Simulation summary

1. Li2MgPb [P63/mmc], neutral Mg vacancy, 24-atom cell: PBEsol (remark: doubtful: the moment doesn't fit the electron count, so bands are partly filled on this k-mesh) total magnetic moment per cell 0.603 Bohr magnetons, largest local spin magnetic moment μ$_{spin}$ 0.047 Bohr magnetons
2. Tl$_2$Ga$_2$SSe$_3$ [P3m1, No. 156], substitutional P impurity at the Se site (site 2 of 3), 8.33% P: vdW-DF-C09 (remark: doubtful: the moment doesn't fit the electron count, so bands are partly filled on this k-mesh) total magnetic moment per cell 0.526 Bohr magnetons, largest local spin magnetic moment μ$_{spin}$ 0.057 Bohr magnetons
3. CaMg$_3$H$_8$ [Immm, No. 71], neutral missing H atom (next to 1 Ca, 1 H and 2 Mg), 24-atom cell: mBJ total magnetic moment per cell 1 Bohr magnetons, largest local spin magnetic moment μ$_{spin}$ 0.073 Bohr magnetons
4. HfZr$_2$TiO$_8$ [Pm, No. 6], neutral missing Zr atom (site 1 of 2), 24-atom cell: PBE (remark: doubtful) total magnetic moment per cell 0.212 Bohr magnetons, largest local spin magnetic moment μ$_{spin}$ 0.269 Bohr magnetons